HgZnSe2 (space group Pmn21) was studied in HSE06 + SOC, where its undoped carriers of each sign (600 K) equals 3.6e+15 per cm³ and its undoped carriers of each sign (900 K) equals 1.1e+17 per cm³.